First-principles data

the gas-phase reaction HfI4 + HCl → HfClI3 + HI was studied in ωB97X-D3(BJ), where its reacting Hf-I bond length in reactant 1 equals 2.64 angstrom, its Mayer's bond order for the reacting hafnium-iodine bond in the first-listed reactant equals 1.26, its Hirshfeld partial charge on the Hf atom of the first reactant equals 0.39 e, its separation between the H and Cl atoms of the second reactant's reacting bond equals 1.28 angstrom and its H–Cl Mayer bond order in the second reactant (reacting bond) equals 0.99.
the TS for the homogeneous vapor-phase exchange of ligands that converts HfI4 and Si2H6 into HfHI3 and SiH3SiH2I (on the singlet potential energy surface) was studied in ωB97X-D3(BJ), where its breaking Hf–I bond length equals 2.84 angstrom, its MBO of the breaking Hf–I bond equals 0.66, its breaking Si–H bond length equals 1.65 angstrom, its MBO of the breaking Si–H bond equals 0.45, its d(Hf–H) of the forming bond equals 1.96 angstrom and its Mayer bond order of the forming Hf-H bond equals 0.41.
Within ωB97X-D3(BJ), the initial complex formed between HfI4 and CH3OH in the gas phase before protolytic cleavage to Hf(CH3O)I3 and HI (total electron spin 0) is found to have a r(Hf–I) of the scissile bond of 2.71 angstrom, a Hf–I Mayer BO (bond cleaved in the reaction) of 1.03, a r(H–O) of the scissile bond of 0.97 angstrom, a H–O Mayer BO (bond cleaved in the reaction) of 0.92, a r(Hf–O) for the bond made in the reaction of 2.29 angstrom and a MBO(Hf–O) for the bond formed during the reaction of 0.35.
the gas-phase reaction HfI4 + SiF(OH)(OSiH3)2 → Hf(OSiF(OSiH3)2)I3 + HI (second reactant: a molecular model of a silanol beside a fluoride; surface modeled: silica) was studied in ωB97X-D3(BJ), where its reacting Hf-I bond length in reactant 1 equals 2.64 angstrom, its Mayer's bond order for the reacting hafnium-iodine bond in the first-listed reactant equals 1.26, its Hirshfeld partial charge on the Hf atom of the first reactant equals 0.39 e, its separation between the H and O atoms of the second reactant's reacting bond equals 0.96 angstrom and its H–O Mayer bond order in the second reactant (reacting bond) equals 0.93.
Within ωB97X-D3(BJ), the transition state for HfI4 + SiH(OSiH3)3 → HfHI3 + SiI(OSiH3)3 in the gas phase (singlet path; second reactant: a molecular model of a hydride; surface modeled: silica) (remark: another of the model's groups binds in the highest saddle, which may lie too low) is found to have a breaking Hf–I bond length of 2.92 angstrom, a MBO of the breaking Hf–I bond of 0.59, a breaking Si–H bond length of 1.59 angstrom, a MBO of the breaking Si–H bond of 0.54, a d(Hf–H) of the forming bond of 2.00 angstrom and a Mayer bond order of the forming Hf-H bond of 0.38.
Within ωB97X-D3(BJ), the transition state for HfI4 + C6H5OH → Hf(OC6H5)I3 + HI in the gas phase (singlet path; second reactant: a molecular model of a phenolic hydroxyl; surface modeled: an oxidised carbon mask, or a resist) is found to have a breaking Hf–I bond length of 3.06 angstrom, a MBO of the breaking Hf–I bond of 0.43, a breaking H–O bond length of 1.44 angstrom, a MBO of the breaking H–O bond of 0.18, a d(Hf–O) of the forming bond of 2.01 angstrom and a Mayer bond order of the forming Hf-O bond of 0.80.
the transition state for HfI4 + Si(OH)(OSiH3)3 → Hf(OH)I3 + SiI(OSiH3)3 in the gas phase (singlet path; second reactant: a molecular model of a lone silanol; surface modeled: silica) was studied in ωB97X-D3(BJ) (remark: another of the model's groups binds in the highest saddle, which may lie too low), where its breaking Hf–I bond length equals 2.95 angstrom, its MBO of the breaking Hf–I bond equals 0.60, its breaking Si–O bond length equals 1.76 angstrom, its MBO of the breaking Si–O bond equals 0.89, its d(Hf–O) of the forming bond equals 2.20 angstrom and its Mayer bond order of the forming Hf-O bond equals 0.50.
Within ωB97X-D3(BJ), the transition state for HfI4 + HOSiH2OSiH2OH → Hf(OSiH2OSiH2OH)I3 + HI in the gas phase (singlet path, step 1 of 2; path: proton relay through the neighboring OH; second reactant: a molecular model of a pair of neighbouring silanols; surface modeled: silica) is found to have a r(Hf–I) of the scissile bond of 2.93 angstrom, a Hf–I Mayer BO (bond cleaved in the reaction) of 0.65, a H-O distance (shorter bond that the reaction breaks) of 1.07 Å, a H-O Mayer bond order (shorter bond that the reaction breaks) of 0.67, a H-O distance (longer bond that the reaction breaks) of 1.92 Å and a H-O Mayer bond order (longer bond that the reaction breaks) of 0.07.
Within ωB97X-D3(BJ), the encounter complex of HfI4 and SiH3OSiOSiH3 on the gas-phase pathway to Hf(SiI(OSiH3)2)I3 (singlet; second reactant: a molecular model of a twofold Si, which is a silylene; surface modeled: silica) is found to have a r(Hf–I) of the scissile bond of 2.80 angstrom, a Hf–I Mayer BO (bond cleaved in the reaction) of 0.80, a r(Hf–Si) for the bond made in the reaction of 2.67 angstrom, a MBO(Hf–Si) for the bond formed during the reaction of 0.74, a r(Si–I) for the bond made in the reaction of 2.78 angstrom and a MBO(Si–I) for the bond formed during the reaction of 0.48.
Within ωB97X-D3(BJ), the gas-phase reaction HfI4 + Si(OH)(OSiH3)3 → Hf(OH)I3 + SiI(OSiH3)3 (second reactant: a molecular model of a lone silanol; surface modeled: silica) is found to have a reacting Hf-I bond length in reactant 1 of 2.64 angstrom, a Mayer's bond order for the reacting hafnium-iodine bond in the first-listed reactant of 1.26, a Hirshfeld partial charge on the Hf atom of the first reactant of 0.39 e, a separation between the Si and O atoms of the second reactant's reacting bond of 1.63 angstrom, a Si–O Mayer bond order in the second reactant (reacting bond) of 1.34 and a partial atomic charge (Hirshfeld) on the reacting silicon of the second reactant of 0.61 e.
the TS for the homogeneous vapor-phase exchange of ligands that converts HfI4 and SiH2Cl2 into HfClI3 and SiH2ClI (on the singlet potential energy surface) was studied in ωB97X-D3(BJ), where its breaking Hf–I bond length equals 2.79 angstrom, its MBO of the breaking Hf–I bond equals 0.76, its breaking Si–Cl bond length equals 2.30 angstrom, its MBO of the breaking Si–Cl bond equals 0.69, its d(Hf–Cl) of the forming bond equals 2.58 angstrom and its Mayer bond order of the forming Hf-Cl bond equals 0.53.
the pre-reactive complex for HfI4 + SiF(OH)(OSiH3)2 → Hf(OSiF(OSiH3)2)I3 + HI (gas phase) (singlet; second reactant: a molecular model of a silanol beside a fluoride; surface modeled: silica) was studied in ωB97X-D3(BJ), where its r(Hf–I) of the scissile bond equals 2.71 angstrom, its Hf–I Mayer BO (bond cleaved in the reaction) equals 1.04, its r(H–O) of the scissile bond equals 0.97 angstrom, its H–O Mayer BO (bond cleaved in the reaction) equals 0.87, its r(Hf–O) for the bond made in the reaction equals 2.31 angstrom and its MBO(Hf–O) for the bond formed during the reaction equals 0.33.
Within ωB97X-D3(BJ), gaseous HfI(NMe2)2⁺ (singlet, cation of: bis(dimethylamido)iodohafnium) is found to have a distance between the hafnium and iodine atoms of 2.643 angstrom, a length of the shortest bond between central Hf and ligand N of 1.950 angstrom, a longest centre–ligand distance r_max(Hf–N) of 1.963 angstrom, a narrowest I–Hf–N angle of 111 °, a largest I–Hf–N bond angle of 114 ° and an angle subtended at Hf by two N atoms of 111 °.
Within ωB97X-D3(BJ), the TS structure for the gas-phase reaction between HfI4 and SiH(OSiH3)3 forming Hf(Si(OSiH3)3)I3 with loss of HI (singlet path; second reactant: a molecular model of a hydride; surface modeled: silica) (remark: another of the model's groups binds in the highest saddle, which may lie too low) is found to have a breaking Hf–I bond length of 3.04 angstrom, a MBO of the breaking Hf–I bond of 0.45, a breaking H–Si bond length of 2.31 angstrom, a MBO of the breaking H–Si bond of 0.04, a d(Hf–Si) of the forming bond of 2.65 angstrom and a Mayer bond order of the forming Hf-Si bond of 0.80.
the pre-reaction complex of the gas-phase reaction HfI4 + SiH3OH → Hf(OSiH3)I3 + HI (singlet; second reactant: a molecular model of a lone silanol, in its smallest model; surface modeled: silica) was studied in ωB97X-D3(BJ), where its r(Hf–I) of the scissile bond equals 2.71 angstrom, its Hf–I Mayer BO (bond cleaved in the reaction) equals 1.03, its r(H–O) of the scissile bond equals 0.97 angstrom, its H–O Mayer BO (bond cleaved in the reaction) equals 0.89, its r(Hf–O) for the bond made in the reaction equals 2.29 angstrom and its MBO(Hf–O) for the bond formed during the reaction equals 0.35.
the TS for the homogeneous vapor-phase exchange of ligands that converts HfI4 and Al(CH3)3 into Hf(CH3)I3 and Al(CH3)2I (step 2 of 2 on the singlet surface) was studied in ωB97X-D3(BJ), where its r(Hf–I) of the scissile bond equals 3.04 angstrom, its Hf–I Mayer BO (bond cleaved in the reaction) equals 0.43, its r(Al–C) of the scissile bond equals 3.33 angstrom, its Al–C Mayer BO (bond cleaved in the reaction) equals 0.06, its r(Hf–C) for the bond made in the reaction equals 2.21 angstrom and its MBO(Hf–C) for the bond formed during the reaction equals 1.09.
Within ωB97X-D3(BJ), the pre-reactive complex for HfI4 + Si(OH)(NH2)3 → Hf(OSi(NH2)3)I3 + HI (gas phase) (singlet; second reactant: a molecular model of a silanol on nitride; surface modeled: silicon nitride) is found to have a r(Hf–I) of the scissile bond of 2.69 angstrom, a Hf–I Mayer BO (bond cleaved in the reaction) of 1.15, a r(H–O) of the scissile bond of 0.96 angstrom, a H–O Mayer BO (bond cleaved in the reaction) of 0.91, a r(Hf–O) for the bond made in the reaction of 2.28 angstrom and a MBO(Hf–O) for the bond formed during the reaction of 0.35.
Within PBE0-D3(BJ), gaseous HfI3 is found to have a Hf-I bond length (central atom to ligand) of 2.665 angstrom, an intrinsic atomic orbital charge on the central Hf of 0.73 e and a net Bader charge on the Hf center of 1.67 e.
Within ωB97X-D3(BJ), the pre-reactive complex for HfI4 + Si(OOH)(OSiH3)3 → Hf(OOSi(OSiH3)3)I3 + HI (gas phase) (singlet; second reactant: a molecular model of a hydroperoxide; surface modeled: silica) is found to have a r(Hf–I) of the scissile bond of 2.79 angstrom, a Hf–I Mayer BO (bond cleaved in the reaction) of 0.96, a r(H–O) of the scissile bond of 0.99 angstrom, a H–O Mayer BO (bond cleaved in the reaction) of 0.89, a r(Hf–O) for the bond made in the reaction of 3.34 angstrom and a MBO(Hf–O) for the bond formed during the reaction of 0.03.
Within PBE0-D3(BJ), gaseous HfI(NMe2)3 is found to have a Hf-I bond length (central atom to ligand) of 2.771 angstrom, a Hf-N bond length (central atom to ligand) of 2.004 angstrom, an intrinsic atomic orbital charge on the central Hf of 1.22 e and a net Bader charge on the Hf center of 2.34 e.